## Ba2BiAs5 (Cm)
HSE06 results
remark: doubtful: it includes the strain energy of another functional's geometry
formation energy: -0.71 eV/atom

## SrMg₆Zn₄ (P-6m2, hexagonal), aluminum-for-magnesium substitution (12-fold site), site fraction 1/18
HSE06 results
density of states within about 0.4 eV of the Fermi level: 0.317 states/eV per atom

## PbBi₂Po₄ (R-3m, rhombohedral)
r2SCAN+rVV10 results
lattice constant a: 4.544 Å
lattice constant c: 42.98 Å
density: 9.469 g/cm³
mean distance to the nearest neighbour: 3.213 Å
mean spacing of the layers: 14.33 Å

## Hf₄IrPd (P4/mcc, tetragonal), nickel-for-palladium substitution, site fraction 1/4
PET-OMat-S (machine-learned potential) results
substitution energy: 0.49 eV

## Ir₃Ni (P-6m2, hexagonal), neutral iridium vacancy (next to 12 Ir), cell size N_atoms = 36
HSE06 results
density of states within about 0.4 eV of the Fermi level: 0.870 states/eV per atom

## MgSn2O5 (Cmc21), neutral O vacancy (site 4 of 5), 32-atom cell
r²SCAN results
computed widest gap near the Fermi level: 1.326 eV
computed gap between filled and empty levels: 1.326 eV

## GaAl₄As₃Sb₂ (100) (I-4m2, tetragonal), slab thickness = 8.3 Å
HISS results
computed smallest direct gap: 2.029 eV

## Ir₄CuNi₃ (Fmm2, orthorhombic)
PET-OMat-S (machine-learned potential) results
volume: 13.0 Å³/atom

## Ni2Ge3O8 (C2/m)
rigid-ion Morse (force field) results
remark: without LO-TO splitting
highest zone-center phonon: 906 cm-1

## Mg2LaZn4 (I4/mmm), neutral La vacancy, 28-atom cell, from the pure elements
r2SCAN+rVV10 results
formation energy: 2.15 eV

## BaCuO₄ (P-1, triclinic)
r²SCAN results
lattice constant a: 4.740 Å
lattice constant b: 6.074 Å
lattice constant c: 6.122 Å
density: 5.127 g/cm³
mean distance to the nearest neighbour: 1.763 Å
shortest distance between two atoms: 1.296 Å

## Ba₂Sr₇, slab cut parallel to the (10-11) plane, ~10 Å thick ({811} of the parent cubic lattice), outermost Sr replaced by Ca
PBEsol results
mean distance to the nearest neighbour: 3.959 Å
height between the outermost atoms: 9.182 Å
distance from a replaced site to the nearest atom of the rest of the film: 3.711 Å

## SrNi2F6 (P-31m), (11-20) surface, 5.2 Å film
PBEsol results
computed band gap: 0.90 eV

## TiTa2NbC4 (P4mm), (110) surface, 11.0 Å film
HSEsol results
density of states within about 0.2 eV of the Fermi level: 0.278 states/eV per atom

## Sr₂FeO₃F (I4mm, tetragonal), ruthenium-for-iron substitution, site fraction 1/4
DD-RSH-CAM results
remark: doubtful
computed widest gap near the Fermi level: 2.654 eV
computed gap between filled and empty levels: 2.654 eV
net spin moment of the cell: 6 μB
largest spin moment on one atom: 4.300 μB

## CaPd₄Au₈ (C2/m, monoclinic), neutral gold self-interstitial, cell size N_atoms = 26
HSEsol results
density of states within about 0.4 eV of the Fermi level: 0.266 states/eV per atom